1. BeGeP2 in I-42d: r²SCAN optical permittivity ε_opt 9.57, lowest optical phonon frequency ω_opt(Γ) 145 cm⁻¹, highest Γ-point phonon frequency including LO–TO splitting 614 cm⁻¹, maximum principal static relative permittivity 10.91
2. GaP: B3LYP optical permittivity ε_opt 9.19, lowest optical phonon frequency ω_opt(Γ) 348 cm⁻¹, highest Γ-point phonon frequency including LO–TO splitting 389 cm⁻¹ [expt.: electronic permittivity = 9.1 (optical dielectric constant)]